Calculated properties

Within r2SCAN+rVV10, the band of the O-H stretch of weakly hydrogen-bonded OH bonded to Si (the lower in wavenumber of 2 such; one mode per cell) at the reacting site before the step O-HfI3* + H2O → O-HfI2(OH)* + HI (earlier: HfI4 binds at O-H and loses I as HI) on α-cristobalite SiO₂(101) slab bearing 4.9 single silanols (≡Si-OH) per square nanometer of surface (1.6 nm² cell) is found to have a d_avg of the bonds involved in the stretching mode of 0.966 Å, a longitudinal interatomic force constant (Cartesian IFC) of the bond of 47.2 eV/Å² and a length of the H···I hydrogen bond of 2.76 Å.